Computed values

TiPtSi in F-43m, temperature: 900, bands: hse06, carriers: holes, doping: 19 by AMSET without the carriers' screening of phonons (r2SCAN's bands fitted to HSE06's, with spin-orbit coupling) → mobility of holes at 900 K by AMSET 12 cm²/(V s), mobility of holes at 900 K by AMSET along the second-best axis 12 cm²/(V s), share of polar phonons in the pure crystal's scattering of holes at 900 K 88 %, rate at which polar phonons scatter holes in the pure crystal at 900 K 82.7 per ps, mobility with 10¹⁹ holes per cm³ at 900 K by AMSET 11 cm²/(V s), conductivity with 10¹⁹ holes per cm³ at 900 K by AMSET 17 S/cm
ordered GeAs1.5P0.5 in Pmm2, temperature: 900, bands: hse06, carriers: holes, doping: 19 by AMSET without the carriers' screening of phonons (r2SCAN's bands fitted to HSE06's, with spin-orbit coupling) → mobility of holes at 900 K by AMSET 52 cm²/(V s), mobility of holes at 900 K by AMSET along the second-best axis 42 cm²/(V s), share of polar phonons in the pure crystal's scattering of holes at 900 K 75 %, rate at which polar phonons scatter holes in the pure crystal at 900 K 26.0 per ps, mobility with 10¹⁹ holes per cm³ at 900 K by AMSET 31 cm²/(V s), conductivity with 10¹⁹ holes per cm³ at 900 K by AMSET 50 S/cm